- Li3SbO4 [P2/c], (010) surface, 12.2 Å film: rSCAN CBM depth below vacuum 4.25 eV
- HfNi6Si6 [P6/mmm], (10-11) surface, 7.4 Å film: SOGGA E_vac − E_F 4.86 eV